Simulation summary

Crystal; System; Theory; Remark; Result
slab model of the antipolar orthorhombic Pbca ZrO2 (011) surface (free-standing, 8 cation layers); indexed with a = 10.1 Å, b = 5.3 Å, c = 5.1 Å, no adsorbates; PBEsol on r²SCAN+rVV10 geometries; not checked against measurements; "surface energy (mean of both faces) 1.62 J/m2; energy with respect to the bulk monoclinic (P21/c) phase 507.1 meV per cation; E_rel of the parent crystal (reference: bulk monoclinic P21/c) 41.0 meV per cation; absolute electrostatic potential energy difference between the vacuum regions on either side of the slab 0.00 eV"
a free-standing (100) film of 6 cation layers cut from monoclinic (P21/c) Hf0.5Zr0.5O2; Hf and Zr in alternate planes, bare; LDA on r²SCAN+rVV10 geometries; not checked against measurements; "surface energy (mean of both faces) 1.92 J/m2; energy with respect to the bulk monoclinic (P21/c) phase 547.3 meV per cation; absolute electrostatic potential energy difference between the vacuum regions on either side of the slab 0.00 eV"
a free-standing (100) film of 3 cation layers cut from antipolar orthorhombic (Pbca) HfO2; indexed on a 10.0 × 5.2 × 5.0 Å cell, bare; r²SCAN on r²SCAN+rVV10 geometries; "not checked against measurements; it may have no barrier to the lower form; only metastable"; "surface energy (mean of both faces) 2.43 J/m2; energy with respect to the bulk monoclinic (P21/c) phase 1371.4 meV per cation; absolute electrostatic potential energy difference between the vacuum regions on either side of the slab 0.25 eV"